PBEsol+D3(BJ) gives C4H10Cl2N10Zn (C2/c) ((001) biaxial strain, ε = +3.6%) a calculated smallest valence-to-conduction band gap at the same k-point of 4.402 eV. HSE predicts that tetragonal WO3 (P4/ncc) ([100] axis strained by +3.6%, remaining dimensions unchanged) has a calculated smallest valence-to-conduction band gap at the same k-point of 1.577 eV. When unstrained WO3 (P21/c) is measured, the smallest direct gap is 3.5 eV (direct optical gap, photoelectrochemical). MEAM (force field) predicts that Mn5Fe (Cmmm) (remark: without LO-TO splitting) has a highest phonon wavenumber at q = 0 (without LO–TO splitting) of 202 1/cm. GGA-PBEsol gives LaCoH6 (R-3m) an elastic stiffness constant C44 of 45.26 GPa, a maximum phonon frequency at Γ (simulation cell) of 1928 1/cm, a ν_VRH of 0.229, an aggregate compressional wave velocity VP of 5.241 km s⁻¹, a vt (polycrystal) of 3.106 km s⁻¹ and a θD from the mean sound velocity of 511.5 K. GGA-PBEsol gives CrMnGe (P63/mmc) a DOS near EF (about ±0.2 eV) of 1.324 states/eV per atom, a spin polarization around the Fermi energy of -8.37 %, a largest local magnetic moment (spin contribution) of 1.190 Bohr magnetons, a MAE (positive for easy axis) of 0.015 meV atom⁻¹, a uniaxial magnetocrystalline anisotropy constant Ku (positive for easy axis) of 0.202 MJ/m³ and an orbital moment of the most magnetic element of 0.027 Bohr magnetons. AM05 predicts that ordered Mo0.375W0.625 (Im-3m) has a DOS near EF (about ±0.2 eV) of 0.534 states/eV per atom. vdW-DF-C09 gives CaScAl6 (P4/mmm) (remark: doubtful: it includes the strain energy of another functional's geometry) a formation energy per atom of -0.4 eV atom⁻¹. rVV10 predicts that C16H15 (P-1) (pressurized to 0.5 GPa) has a volume of 8 Å³ per atom. rev-vdW-DF2 gives CaB2F8 (P-3m1) (remark: doubtful) an effective mass of electrons of 0.79 m_e. HSEsol+SOC gives CaPt4In2Sn (R-3m) (using the CaAu4In2Sn cell parameters) (remark: doubtful: it relaxed to a cell whose proportions differ from the given one's by over 8%) a DOS near EF (about ±0.2 eV) of 0.255 states/eV per atom. HSE predicts that YGaO3 (Imma) has an effective mass of electrons of 0.44 m_e. GGA-PBEsol predicts that KMgBiI6 (P312) (pressurized to 3 GPa) has an effective mass of electrons of 0.59 m_e. MS1 gives Cu2SiSe3 (Cc) a median energy of optical excitations of 3.921 eV. vdW-DF gives TiNb2Mn3 (P4/mmm) (remark: doubtful: it includes the strain energy of another functional's geometry) a formation energy per atom of -0.2 eV atom⁻¹. HSE gives Na2Se (Pn-3m) (using the Ag2Se cell parameters) a calculated energy band gap of 2.5 eV. PBEsol+DMFT gives MoFe2Ni5 (I4/mmm) a calculated energy band gap of 0.0 eV. HISS gives C10H6As4Se4 (Fmmm) a calculated energy band gap of 0.8 eV. rMS-RPBEl predicts that C9Fe3O9Te2 (P-1) (pressurized to 1.5 GPa) has an effective mass of electrons of 3.92 m_e. r2SCAN+D3(BJ) predicts that C10H8Br2Cl2N2Pt (P-1) (remark: doubtful) has a mh* (harmonic average over directions) of 3.754 m_e. QSGW gives 2H-CuAlO2 (P63/mmc) (uniaxial strain ε = +2.4% along [11-20]) a calculated energy band gap of 4.4 eV. HSE gives half-Heusler HfPtPb (F-43m) a unit-cell parameter a of 6.406 Å, a D_calc of 14.68 g/cm3 and a mean nearest-neighbor separation of 2.774 Å. GGA-PBEsol predicts that Pb4SSe2Te (C2/m) ((001) biaxial strain, ε = -0.75%) has an energy difference ΔE with respect to the unstrained lattice of 1.031 meV atom⁻¹ and a mean in-plane normal stress in the tension-positive convention of -0.744 GPa. HSE gives MgCd2SnO4 (Imm2) (at 20 GPa) a calculated energy band gap of 0.0 eV. PET-OMAD-S (machine-learned potential) predicts that BaPt3Cu2 (P6/mmm) (uniaxial strain ε = -2.4% along [0001]) has an energy difference ΔE with respect to the unstrained lattice of 5.332 meV atom⁻¹ and a uniaxial stress (tension positive) of -4.017 GPa.